Calculated properties

trigonal ZrMo2O8 (zirconium molybdate) [P-3m1, no. 164], two-dimensional crystal, N = 2 layers by LDA -> calculated E_gap 3.2 eV
trigonal Li2InGaO4 [P-3m1, no. 164] by HSEsol -> calculated E_gap 3.4 eV